First-principles data

[r2SCAN] Cs2MgI2Cl2 (space group I4/mmm) (remark: without LO-TO splitting): highest-frequency Γ mode without LO–TO splitting = 219 1/cm
[LAK] Sr4PBiO (space group I4mm): m_e* = 0.27 m_e
[LDA] yttrium dialuminide (space group P6/mmm), biaxially strained by +2% in the (0001) plane: density of states within about 0.2 eV of the Fermi energy = 0.399 states/eV per atom, mean magnitude of the group velocity on the Fermi surface = 5.695 10⁵ m/s, mean in-plane normal stress in the tension-positive convention = 3.041 GPa
[LDA] CuGeAsSe (space group R3m) (remark: without LO-TO splitting): highest-frequency Γ mode without LO–TO splitting = 287 1/cm